A free-standing (10-10) slab, 1.24 nm thick, of ditantalum nitride (space group P-3m1, No. 164) (14-atomic-layer slab with two Ta-terminated surfaces, each cleaved 0.89 Å above the underlying Ta layer) was studied in r2SCAN (remark: magnetic here, unlike the bulk, perhaps spuriously), where its relaxed interlayer distance between layers 1 and 2 from the top equals 0.791 angstrom, its relaxed interlayer distance between layers 2 and 3 from the top equals 0.852 angstrom and its relaxed interlayer distance between layers 3 and 4 from the top equals 0.899 angstrom.
Within r2SCAN, a free-standing 1.48 nm thick (110) film of OsAl (space group Pm-3m) (7 atomic layers) is found to have a relaxed interlayer distance between layers 1 and 2 from the top of 2.117 angstrom, a relaxed interlayer distance between layers 2 and 3 from the top of 2.107 angstrom and a relaxed interlayer distance between layers 3 and 4 from the top of 2.123 angstrom.
A free-standing (110) slab, 2.97 nm thick, of purple gold (space group Fm-3m, No. 225) (14-atomic-layer-thick film) was studied in r2SCAN, where its relaxed interlayer distance between layers 1 and 2 from the top equals 2.099 angstrom, its relaxed interlayer distance between layers 2 and 3 from the top equals 2.116 angstrom and its relaxed interlayer distance between layers 3 and 4 from the top equals 2.114 angstrom.